At the r2SCAN+U, by a search for non-collinear orders level, TlCu3O4 (Fm-3m) shows a net moment with spins free to turn of 0.00 μB per formula unit.
At the r2SCAN+U, by a search for non-collinear orders level, CaCu3HfTc3O12 (P1) shows a net moment with spins free to turn of 0.00 μB per formula unit.
At the r2SCAN+U, by a search for non-collinear orders level, Ag7Mg7Fe3AlO3F27 (P3) shows a net moment with spins free to turn of 0.00 μB per formula unit.
At the r2SCAN+U, by a search for non-collinear orders level, tetragonal spinel Cu2GeO4 shows a net moment with spins free to turn of 0.00 μB per formula unit.
At the r2SCAN, by a search for non-collinear orders level, Ag3Fe3Al2O3F12 (R32) shows a net moment with spins free to turn of 0.00 μB per formula unit.
According to r2SCAN+U, by a search for non-collinear orders, NaBa2Fe3O7 (P-421m) has a net moment with spins free to turn of 0.00 μB per formula unit.
According to r2SCAN+U, by a search for non-collinear orders, Li8Mn3Sn4O15 (Cm) has a net moment with spins free to turn of 0.00 μB per formula unit.
According to r2SCAN+U, by a search for non-collinear orders, LaCuO3 (Fd-3m) has a net moment with spins free to turn of 0.00 μB per formula unit.
According to r2SCAN+rVV10, by a search for non-collinear orders, NiAl2(P2S6)S2 (C2/m) has a net moment with spins free to turn of 0.00 μB per formula unit.
According to r2SCAN, by a search for non-collinear orders, YMn2ScO6 (P31m) has a net moment with spins free to turn of 0.00 μB per formula unit.
According to r2SCAN, by a search for non-collinear orders, Mn2Rh3O8H (R-3m) has a net moment with spins free to turn of 0.00 μB per formula unit.
At the r2SCAN+U, by a search for non-collinear orders level, AgFeF5 (C2/c) shows a net moment with spins free to turn of 0.00 μB per formula unit.
According to r2SCAN+U+rVV10, by a search for non-collinear orders, CuFeSc2O5 (P-6m2) has a net moment with spins free to turn of 0.00 μB per formula unit.
At the r2SCAN+rVV10, by a search for non-collinear orders level, Mg2FeO3(OH)2 (P63/mmc) shows a net moment with spins free to turn of 0.00 μB per formula unit.
At the r2SCAN+rVV10, by a search for non-collinear orders level, CsTl2Fe3O6 (P321) shows a net moment with spins free to turn of 0.00 μB per formula unit.
According to r2SCAN, by a search for non-collinear orders, MgNiFeRuO6 (R3) has a net moment with spins free to turn of 1.87 μB per formula unit.
At the r2SCAN+U, by a search for non-collinear orders level, Cu5MnRh6O13 (P-6m2) shows a net moment with spins free to turn of 0.00 μB per formula unit.
According to r2SCAN+U, by a search for non-collinear orders, LaCu3FeTc3O12 (R-3) has a net moment with spins free to turn of 0.10 μB per formula unit.
According to r2SCAN+U, by a search for non-collinear orders, MgMn3O4 (P63mc) has a net moment with spins free to turn of 0.00 μB per formula unit.
At the r2SCAN+U, by a search for non-collinear orders level, Cu5FeSc4Ga2O13 (P-6m2) shows a net moment with spins free to turn of 0.00 μB per formula unit.
At the r2SCAN+U, by a search for non-collinear orders level, Sr8ScAl3Ru4O24 (Pm-3m) shows a net moment with spins free to turn of 0.42 μB per formula unit.
According to r2SCAN, by a search for non-collinear orders, Y2Tc2O7 (Fd-3m) has a net moment with spins free to turn of 0.00 μB per formula unit.
According to r2SCAN+rVV10, by a search for non-collinear orders, Li2Mn2Te3 (P-3m1) has a net moment with spins free to turn of 0.00 μB per formula unit.
At the r2SCAN+U, by a search for non-collinear orders level, Na3Mn3Si2O10 (Pm) shows a net moment with spins free to turn of 0.00 μB per formula unit.